DFT (PBEsol) run on Ir2Si-terminated MnP-type IrSi(101) / 7 atomic planes of N-terminated rock-salt TiN(111) / Ir2Si-terminated MnP-type IrSi(101) junction, layers given from bottom to top, coincidence supercell of 4:14:4 surface cells, strain ≤ 1.5%, close-packed directions rotated by 9° then 9° from one crystal to the next, both leads in the same orientation (remark: the same calculation in r2SCAN missed its lab check; an idealized interface) finished: work of adhesion (between the lower IrSi and the TiN) = 2.42 J/m², work of adhesion (between the TiN and the upper IrSi) = 2.38 J/m²
ωB97X-D3(BJ) run on gaseous AsCl2(SH)⁻, doublet, anion of: dichloro(sulfanyl)arsine finished: Hirshfeld charge on the As atom = 0.08 e, least positive Hirshfeld charge on one Cl atom = -0.49 e, most positive Hirshfeld charge on one Cl atom = -0.42 e, Hirshfeld charge on the sulfanyl ligand = -0.16 e, Hirshfeld spin population on the As atom = 0.77, lowest Hirshfeld spin population on one Cl atom = 0.04
DFT-LDA run on Mg-Hf co-doped wurtzite AlN with 16.7% Mg and 16.7% Hf on the cation sites, film orientation (0001), -1% biaxial strain, Al32Mg8Hf8N48 simulation cell, one quasi-random structure (remark: the same calculation in r2SCAN+rVV10 missed its lab check) finished: optical permittivity perpendicular to c = 5.13, optical permittivity along c = 5.42
a mean-field microkinetic model on rev-vdW-DF2 (worse than guessing on published processes) run on thermal ALD of Ru on Ru(0001) using Ru(DMPD)(EtCp) followed by O3, doses: 10 Pa for 2 s then 100 Pa for 10 s, with 5 s purges, dmpd: 2,4-dimethylpentadienyl (remark: this model missed its lab check; the model has no sink for the precursor's carbon, so any that stays limits growth; self-limited growth) finished: net Ru growth per cycle (400 °C) = 1.6 atoms/nm²